DFT results

DFT (PBEsol) run on FeRh4Zn2Sn in P4/mmm (remark: without LO-TO splitting) finished: highest zone-center phonon frequency = 251 cm-1
DFT (PBEsol) run on Anh-B (Mg₁₄O₂₄Si₅), +2% biaxial strain parallel to (001) finished: computed smallest direct gap = 4.506 eV
SevenNet-l3i5 (machine-learned potential) run on NbCu in P4/nmm (remark: doubtful: the cell is unstable against strain in DFT) finished: shear modulus (Hill average) = 39.19 GPa, Young's modulus (Hill average) = 108.4 GPa, elastic constant C11 = 182.2 GPa, elastic constant C12 = 158.7 GPa, elastic constant C13 = 127.6 GPa, elastic constant C33 = 202.4 GPa
rVV10 run on F₆PaRb in Cmme, orthorhombic, 7.5 GPa (remark: doubtful) finished: hole mass (harmonic mean over directions) = 4.387 m_e